At the r2SCAN meta-GGA level, Mg6SSe5 (space group Cm) shows an E_f of -1.50 eV per atom.
According to PET-MAD-S 1.6+D3(BJ) (machine-learned potential), CdHgZn2S4 (space group P3m1) (1 + 1 superlattice) has a bulk modulus B of 66 GPa.
According to GGA-PBE, strontium hydride (space group Fm-3m) has an E_f of -0.54 eV per atom. Measurements on SrH2 (distorted PbCl2 type, Pnma) find a formation enthalpy of -0.611 eV/atom.
At the GGA-PBE level, Zn2C2Co3Ni3 (space group R-3m) (2 + 2 superlattice) shows a net spin moment of 0.03 μ_B/atom.
According to MACE-MPA-0 (machine-learned potential), CoNi3Al4Si4 (space group P2_1/m) (4 + 4 superlattice) has a G_Hill of 49.96 GPa, an E_VRH of 133.3 GPa, a Poisson's ratio (Voigt–Reuss–Hill average) of 0.334, a v_L (polycrystal) of 6.693 km/s, a polycrystalline transverse sound velocity of 3.343 km/s and a Debye temperature (elastic) of 462.3 K.
At the GGA-PBEsol level, defect chalcopyrite cadmium thioaluminate (remark: doubtful: it includes the strain energy of another functional's geometry) shows an E_f of -0.99 eV per atom.
At the GGA-PBE level, TiVGe2Si2 (space group F222) (1 + 1 superlattice) shows a volume of 14.4 Å3/atom.
According to GGA-PBEsol, an ultrathin sheet of germanium carbide (two layers, parallel, C over Ge) (remark: doubtful) has an electron affinity of 2.60 eV.
At the PBE+D3(BJ) level, WSeTe (space group P-6m2) shows an E_f of -0.28 eV per atom.
According to DFT-LDA, a sheet of GeBi2Te4 (two layers, parallel, Te over Bi) has an ionization potential of 5.18 eV.
According to PBEsol+D3(BJ), Sr2MgZnF8 (space group P4/mmm) (2 + 2 superlattice) has a m_e* of 0.67 m_e.
At the GGA-PBEsol level, InGaPAs (space group P3m1) shows an a-axis lattice constant of 4.061 Å, a cell parameter along the c axis of 13.44 Å, a theoretical density of 5.024 g/cm³, an average nearest-neighbor distance of 2.464 Å and an avg. distance from As to its 4 NNs of 2.526 Å.
According to GGA-PBEsol, Fe2NiPtB4 (space group Pm) (1 + 1 superlattice) has an E_f of -0.28 eV per atom.
According to GGA-PBE, AlGaN2 (space group Pmn2_1) (2 + 2 superlattice) has a theoretical bandgap energy of 2.54 eV.
According to HSE06@PBE, Zn2SSe (space group P-4m2) has a theoretical bandgap energy of 2.76 eV.
According to GGA-PBEsol, Cs2CdPbF6 (space group R-3m) (2 + 2 superlattice) has a hole effective mass m_h* harmonically averaged over directions of 1.637 m_e.
According to HSE06 hybrid DFT, an ultrathin sheet of tungsten disulfide (two layers, turned 180°, S over a hollow) has an ionization potential of 5.81 eV.
At the PET-OMat-S+D3(BJ) (machine-learned potential) level, Ca2SrMgSi2 (space group Pmc21) (1 + 1 superlattice) shows a G_Hill of 26.52 GPa, an E_VRH of 64.71 GPa, a Γ-point frequency of the computational cell's topmost phonon branch of 273.0 cm⁻¹, a Poisson's ratio (Voigt–Reuss–Hill average) of 0.220, a v_L (polycrystal) of 5.239 km/s and a polycrystalline transverse sound velocity of 3.139 km/s.
At the r2SCAN meta-GGA level, Fe2SbSe (space group P-6m2) (remark: doubtful: it includes the strain energy of another functional's geometry) shows an E_f of 0.15 eV per atom.
According to optB88-vdW, Be2YNbGe2 (space group P-3m1) (remark: doubtful: it includes the strain energy of another functional's geometry) has an E_f of -0.46 eV per atom.
At the PET-OMat-S (machine-learned potential) level, Li2TaSbS6 (space group R3) (2 + 2 superlattice) shows a volume of 19.9 Å3/atom.
According to PET-OMat-S (machine-learned potential), ZrWSn2Se4S4 (space group P2) (2 + 2 superlattice) has an E_f of -0.60 eV per atom.
According to PET-OMat-S (machine-learned potential), Mn6AgZnN2 (space group P4/mmm) has an E_f of -0.21 eV per atom.
According to DFT-LDA, Hf2Co4SiGe (space group P4/mmm) (1 + 1 superlattice) has a volume of 12.6 Å3/atom.